According to DFT-HSE06, an O vacancy near the interface of Al2O3 on In-terminated InAs(001) (0.4 Å into the amorphous Al2O3 from interface 1, the upper cation-terminated (001) face of InAs against Al2O3) (remark: one site in one model; one charge is only metastable; this method missed its lab check) has an E(+1/0) − EV, with EV of InAs of 0.60 eV.